Q: What does HSE06 give for intermetallic Pt2In3 in #164?
A: The density of states within about 0.4 eV of the Fermi energy is 0.207 states/eV per atom.

Q: What does r2SCAN+rVV10 give for a W_Mo center in intermetallic Mo2CrMn3 in #166 (1 out of 8) (remark: doubtful)?
A: The density of states within about 0.4 eV of the Fermi energy is 0.907 states/eV per atom, the spin polarization near the Fermi level is -8.33 %, the net spin magnetic moment per cell is 20.28 μ_B and the maximum site-projected spin moment is 2.363 μ_B.

Task: estimate the LDA result for hafnium dodecaboride (HfB12) in #225.
Answer: density of states within about 0.4 eV of the Fermi energy 0.098 states/eV per atom

Q: What does r2SCAN give for Hf4GaGeB2 in #38?
A: The density of states within about 0.4 eV of the Fermi energy is 0.478 states/eV per atom.